Calculated properties

AlAgSTe in Cc, monoclinic / PET-OMat-S (machine-learned potential) / shear modulus (Hill average): 18.74 GPa / Young's modulus (Hill average): 49.93 GPa / highest zone-centre vibration of the computed cell: 400.2 cm⁻¹ / Poisson's ratio (Hill average): 0.332 / longitudinal speed of sound in a polycrystal: 3.989 km/s / transverse speed of sound in a polycrystal: 2.001 km/s